Calculated properties

Q: What does r²SCAN give for a neutral zinc-on-mercury antisite in MgHgZn2Te4 in P3m1 (32-atom simulation cell, with respect to the elemental phases)?
A: The defect formation enthalpy ΔHf is -0.8 eV.

Q: What does r²SCAN give for a neutral selenium-site vacancy (5-fold site) in La3Y3ScSe8 in R-3m (30-atom simulation cell, with respect to the elemental phases)?
A: The defect formation enthalpy ΔHf is 4.8 eV.

Q: What does vdW-DF-cx give for a neutral germanium-site vacancy (site 1 of 2) in GeC (germanium carbide) in P2/m (32-atom cell, Ge-rich growth conditions) (remark: doubtful: it includes the strain energy of another functional's geometry)?
A: The defect formation enthalpy ΔHf is 2.8 eV.

Q: What does HSE give for a neutral hafnium-site vacancy in a sheet of HfZrNbS6 (36-atom simulation cell, with respect to the elemental phases) (remark: doubtful: it includes the strain energy of another functional's geometry)?
A: The defect formation enthalpy ΔHf is 4.4 eV.

Q: What does GGA-PBEsol give for a neutral Mg-on-Sc antisite in MgY2Sc in P4mm (32-atom cell, from the pure elements)?
A: The defect formation enthalpy ΔHf is -0.1 eV.

Task: estimate the GGA-PBEsol result for a neutral cadmium self-interstitial in CdSb2 in I4122 (24-atom cell, Cd-rich growth conditions).
Answer: defect formation enthalpy ΔHf 0.6 eV

Task: estimate the r2SCAN+rVV10 result for a neutral In vacancy (site 1 of 2) in Ag12CuIn3 in P4/mmm (32-atom cell, from the pure elements) (remark: doubtful: it includes the strain energy of another functional's geometry).
Answer: defect formation enthalpy ΔHf 1.1 eV

Task: estimate the GGA-PBEsol result for a neutral gallium-site vacancy (next to 5 Ga) in BaPdGa6 in P4/mmm (32-atom simulation cell, with respect to the elemental phases).
Answer: defect formation enthalpy ΔHf 1.4 eV